DFT results

compound, system, theory, remark, energy of segregation from the centre of the film (negative if exothermic) [eV per Al]
"freestanding ZrO₂ membrane with (001) faces and 6 cation layers, derived from the polar oIII polymorph (Pca2_1)", "polar axis along c, 1×2 supercell (53 Å²) with 2 OH⁻ adsorbed on the positive surface and 2 H⁺ on the negative surface, 2 Al substituting for Zr and 1 oxygen vacancy, dopants in the outermost cation layer of the positive polar surface", PBEsol on r2SCAN+rVV10 geometries, the same calculation in r2SCAN+rVV10 missed its lab check; includes a lasting rearrangement of the host; the doped film is only metastable with the dopants in the middle, -0.556